Computed values

* CuTlTe (space group P4/nmm, No. 129): PBE volume 27.6 Å³ per atom
* Mo$_4$NbSiB$_2$ (space group I4/mcm, No. 140): r2SCAN volume 12.9 Å³ per atom
* rhombohedral tetraboron carbide: r2SCAN+rVV10 volume 7.3 Å³ per atom
* BiSnO2Cl (space group I4mm): r2SCAN+rVV10 volume 18.6 Å³ per atom